First-principles data

actinium iron silicide AcFe9Si4 [I4/mcm] by DFT (r2SCAN) -> bulk elastic modulus 118 GPa
intermetallic Ta3Zn [P4/nmm] by DFT (r2SCAN) -> mean atomic volume 17.2 A^3/atom
CO2 [Cmce] by r²SCAN+rVV10 -> mass density 1.81 g/cm3, energy relative to the most stable decomposition products 9 meV atom⁻¹, energy of cohesion 5.84 eV per atom; vs measured: CO2 (solid, Pa-3): density = 1.53 g/cm³
intermetallic LiLuMg6 [P-43m], hydrogen interstitial by DFT (r2SCAN) -> Eb of one added H atom 0.96 eV, ΔV on adding one H atom 1.7 Å³, change in total magnetization of the cell upon insertion of one H atom 0.00 Bohr magnetons
KCu4Au4 [Cmmm] by r²SCAN+rVV10 -> ΔEf -0.03 eV per atom
BaSrH4 [P4/mmm], (101) surface by DFT (r2SCAN) -> ionization potential (IP) 4.27 eV
barium titanium tin oxide Ba2TiSnO6 [Fm-3m], potassium-for-barium substitution by the study of a defect (r²SCAN, against HSE06's band edges, with one trapped carrier's self-interaction removed) -> defect formation energy E_f (EF at midgap, most favorable chemical potentials) -0.13 eV
strontium beryllium antimonide Sr2BeSb2 [P4_2/mcm] by r²SCAN+rVV10 -> surface energy weighted by Wulff facet area fractions 0.50 J/m2, largest {hkl} Wulff area fraction 63 %, flatness of the Wulff construction 1, elongation of the Wulff shape 1.38, particle sphericity from the Wulff construction 0.86, formation energy at a particle size of 5 nm -0.754 eV per atom
potassium telluride KTe4 [P2_1/c] by r²SCAN+rVV10 -> mass density 4.87 g/cm3, energy relative to the most stable decomposition products 27 meV atom⁻¹, energy of cohesion 2.59 eV per atom
zirconium tin sulfide Zr4SnS8 [R-3m] by DFT (r2SCAN) -> net magnetic moment μ 0.00 μ_B/atom
Ti3O3N2 [Cmcm] by DFT (r2SCAN) -> net magnetic moment μ 0.00 μ_B/atom
bismuth rhodium oxide BiRhO3 [Cmcm], gap: HSE06, wavelength: 589, thickness: 500 by r²SCAN with independent particles and HSE06's gap, at 589 nm -> refractive index at 589 nm (for photon energies below the direct gap) 3.23, optical birefringence at λ = 589 nm (provided ħω is below the direct bandgap) 0.304